rhombohedral La₃Ni₂Rh₇ in R3̄m by r²SCAN -> absorption cross section per unit volume of a small sphere in water from 400 to 700 nm 13 μm²/μm³, absorption cross section per unit volume of a small sphere in water from 700 to 1350 nm 3.2 μm²/μm³
rhombohedral Rh₄GaSi₃ in R3 by r²SCAN -> Rh 4d projected DOS at the Fermi level (states/eV per Rh atom) 0.76, Ga 4s projected DOS at the Fermi level (states/eV per Ga atom) 0.048, Ga 4p projected DOS at the Fermi level (states/eV per Ga atom) 0.26, Si 3p projected DOS at the Fermi level (states/eV per Si atom) 0.29
hexagonal Y₃Mg₃RhAl₂ in P6̄2m by r²SCAN -> hyperbolic window width 0.00 eV, mean ε2 over 800–2500 nm (interband only, no Drude term) 34
trigonal Rb₃NaZn₂H₈ in P3̄m1 by r²SCAN -> mean Bader effective charge QB of Rb 0.81 e, mean Bader effective charge QB of Na 0.84 e, mean Bader effective charge QB of Zn 0.62 e, mean Bader effective charge QB of H -0.56 e